[r2SCAN-D4//ωB97X-D3(BJ)] gas-phase protolysis Mo(CH2CHCH2)Cp(CO)2 + HCOOH → Mo(HCOO)Cp(CO)2 + CH3CHCH2 (remark: the same calculation in ωB97M-V missed its lab check on activation energies; a lower saddle may exist): activation enthalpy at 298 K (from separated reactants, singlet path) = 109.1 kJ/mol
[RPBE//rev-vdW-DF2] decomposition of chemisorbed or physisorbed CH2 to surface-bound CH and H on Al/Rh-terminated RhAl(110) (remark: not checked against measurements): reaction energy (each species adsorbed separately) = 0.10 eV
[r2SCAN+rVV10] polar Pca2₁ orthorhombic HfO2, polar-phase (011) in-plane lattice, ε∥ = 0%, this phase in its lowest-energy epitaxial orientation (remark: not checked against measurements): energy relative to the polar Pca21 film = 0.0 meV per formula unit
[r2SCAN+rVV10//rev-vdW-DF2] H2_ads → 2 H_ads on Ru(0001) (preadsorbed Cp, 1.3 nm⁻²), simulation cell of 1.59 nm² in the surface plane (remark: not checked against measurements): reaction energy (each species adsorbed separately) = -0.76 eV
[r2SCAN-D4//PBE0-D3(BJ)] gas-phase reaction Al(CH3CH(CH2)CH3)Br2 → AlBr2 + CH3CH(CH2)CH3 (remark: not checked against measurements): reaction enthalpy at 298 K = 297.4 kJ/mol
[transition-state theory on r2SCAN+rVV10] TiN(100) (clean surface), diethylzinc adsorbed, in-plane cell area 1.16 nm², pressure of the gas 10 Pa (remark: not checked against measurements): log10 of the equilibrium fractional coverage by the intact molecule, ignoring reactions (250 °C) = -1.6
[LAK] oxygen vacancy in TiN(111)/a-HfO2/TiN(111) stack with 5.2 extra O atoms per nm², 1.6 Å from the outermost electrode layer at interface 2, site with 3 Hf + 3 Ti nearest neighbours, areal density 8.6×10¹³ cm⁻² (remark: one site in one model; the oxide holds a little charge at the Fermi level; only its sign was checked against measurements): shift of the electron barrier (positive if the effective work function rises) = -0.18 eV
[r2SCAN+rVV10] adsorbed CHF3 on a fluorinated wz-ZnO (10-10) surface carrying 11.9 F atoms per nm², not dissociated, surface concentration 0.75E14 cm-2 (remark: the surface is metastable, as it has a lower form): shortest nonbonded distance from adsorbate F to surface Zn = 2.70 Å, largest change in C-F bond length on adsorption = 0.028 Å, largest change in C-H bond length on adsorption = -0.003 Å
[scalar-relativistic r2SCAN] isolated S⁰–Sn⁰ atom pair, lowest-energy spin-unrestricted solution found: net number of unpaired spins (0.25 Å apart) = 0.00, net number of unpaired spins (0.3 Å apart) = 0.00, net number of unpaired spins (0.35 Å apart) = 0.00, net number of unpaired spins (0.4 Å apart) = 2, net number of unpaired spins (0.45 Å apart) = 2, net number of unpaired spins (0.5 Å apart) = 2
[r2SCAN] silicon-I, pair made of substitutional Al and substitutional N, charge-state-specific ground-state geometry: transition level above valence band (0/-1) = 0.72 eV, pressure coefficient of the transition level's height above the valence band (0/-1) = 49 meV/GPa, pressure coefficient of the transition level's depth below the conduction band (0/-1) = -66 meV/GPa
[scalar-relativistic r2SCAN] isolated Sc⁰–La⁰ atom pair, energetically lowest electronic state obtained: energy of the next electron configuration found above the lowest (0.3 Å apart) = 0.67 eV, energy of the next electron configuration found above the lowest (0.45 Å apart) = 0.66 eV, energy of the next electron configuration found above the lowest (0.5 Å apart) = 0.14 eV, energy of the next electron configuration found above the lowest (0.6 Å apart) = 0.25 eV, energy of the next electron configuration found above the lowest (1 Å apart) = 0.23 eV, energy of the next electron configuration found above the lowest (1.2 Å apart) = 0.19 eV
[HSE06 on r2SCAN+rVV10 geometries] a free-standing (210) film of 9 cation layers cut from rock salt (Fm-3m) MgO, bare (remark: not checked against measurements): surface energy (mean of both faces) = 1.73 J/m2, energy relative to the bulk rock salt (Fm-3m) phase = 470.6 meV per cation, magnitude of the difference between its faces' vacuum levels = 0.00 eV
[LAK on r2SCAN geometries] amorphous In-Ga-Zn oxide (In:Ga:Zn = 2:1:1), O atom (bonded to 4 In; 2.99 Å from the defect) at interstitial H (charge -1; as H on metal; nearest metals In at 1.8 Å, In at 1.9 Å, Ga at 2.8 Å, In at 3.4 Å and Ga at 3.5 Å) (remark: such values missed their lab check; a learned potential made the glass; usually not the lowest form at this charge; the sign means little, as η is near 1): quadrupole coupling C_Q of ¹⁷O = 1.87 MHz
[r2SCAN-D4//ωB97X-D3(BJ)] electron attachment to an isolated SiF2(OSiH3) molecule with dissociation into neutral SiF2 and the SiH3O⁻ anion (remark: not checked against measurements): thermochemical threshold energy at 0 K = 0.69 eV
[PBE0-D3(BJ)/SMD//B3LYP-D4 with no outer waters] aqueous conversion of [GeCl2(OH)2(H2O)] (trigonal bipyramidal, singlet) to [GeCl2(OH)2] (tetrahedral, singlet), atom balance closed with H2O(liq) (remark: not checked against measurements): standard Gibbs energy change at 25 °C = -21.6 kJ/mol
[RPBE//rev-vdW-DF2] the reaction SiHBr2* → SiHBr* + Br* on Si-terminated TaSi2(10-12) (remark: no saddle was found on the path): energy of the proposed path's top above the adsorbed reactant = 0.17 eV
[LDA] polar orthorhombic (Pca21) Hf0.5Zr0.5O2 with Al on 12.5% of the cation sites and W on 6.25% of the cation sites, σ = 0, single SQS configuration, Hf13Zr13Al4W2O64: mean static permittivity (at fixed strain) = 24.8, static permittivity along the long axis a (at fixed strain) = 20.1, static permittivity along b (at fixed strain) = 28.0, static permittivity along the polar axis c (at fixed strain) = 26.2
[r2SCAN+rVV10] Co_S point defect in suspended monolayer 2H-MoS2 (remark: a lower bound, as the guest's own compounds aren't counted; not checked against measurements): formation energy when neutral (Mo-rich, with Co from hcp Co) = 2.72 eV, formation energy when neutral (S-rich, with Co from hcp Co) = 4.10 eV
[r2SCAN with a full core hole] a-InGaZnO (In:Ga:Zn = 4:1:1), O atom (neighbours Ga at 1.84 Å (which has 4 O), Zn at 1.87 Å (4 O), In at 2.15 Å (5 O)), pristine structure from quench run 4, 1 eV line broadening, absolute energy scale set by the measured peak of ZnO (remark: such values missed their lab check; a learned potential made the glass): onset of the O K-edge absorption (where the cross-section reaches 0.25 Mb) = 532.05 eV, centroid of the O K-edge absorption (over 528 to 548 eV) = 538.74 eV, peak energy of the O K-edge absorption (1st of 3 peaks) = 533.3 eV, peak energy of the O K-edge absorption (2nd of 3 peaks) = 535.0 eV, peak energy of the O K-edge absorption (3rd of 3 peaks) = 547.2 eV
[PBE0-D3(BJ)//ωB97X-D3(BJ)] gaseous Fe(PF3)⁻, quartet, anion of: (trifluorophosphine)iron (remark: the doublet is spin-contaminated, so the true gap may differ much): electronic energy of the doublet relative to the quartet = 0.43 eV
[scalar-relativistic r2SCAN] an isolated pair of neutral Sc and Y atoms, lowest electronic state found, positive if the Y end is positive: dipole moment (1.2 Å apart) = 0.25 D, dipole moment (1.3 Å apart) = 0.19 D, dipole moment (1.4 Å apart) = 0.10 D, dipole moment (1.5 Å apart) = 0.06 D, dipole moment (1.6 Å apart) = 0.11 D, dipole moment (1.8 Å apart) = -0.37 D
[ωB97M-V/C-PCM//B3LYP-D4] the aqueous cleavage of the Si-Ge bond of SiH2(GeH3)-GeH3 (a cluster model of SiGe) by HCl, 3 further explicit waters, etchant at 1 mol/L, its parts already together, direct path with no adduct (remark: this method missed its lab check; rough, as its top isn't a saddle; ωB97M-V's barriers for Ge and SiGe are far above those from measured etch rates): Gibbs energy barrier at 25 °C (largest rise from the reactants or any minimum reached first) = 121.3 kJ/mol, log10 of the Eyring rate per bond in s⁻¹ (25 °C, 1 mol/L of preassociated etchant) = -8.4
[one-shot HSE06 on r2SCAN+rVV10 orbitals and geometries] free-standing (100) slab of polar orthorhombic (Pca21) ZrO2 with 6 cation layers, polar c axis, 1×2 surface cell (51 Å²), unpassivated, 1 Sr_Zr + 1 V_O per cell, Sr in the subsurface (second) cation layer (remark: not checked against measurements; includes a move of the O vacancy to the surface; the k-mesh can miss a band edge): ionisation energy (face near the dopants) = 8.15 eV, ionisation energy (far face) = 8.35 eV, electron affinity (face near the dopants) = 2.92 eV, electron affinity (far face) = 3.12 eV, calculated band gap (counting any surface states) = 5.23 eV
[r2SCAN-D4//PBE0-D3(BJ)] gas-phase reaction CH3C(CH2)OH → CH3CCH + H2O (remark: the same calculation in ωB97M-V missed its lab check on main-group barriers): activation enthalpy at 298 K (one step) = 321.3 kJ/mol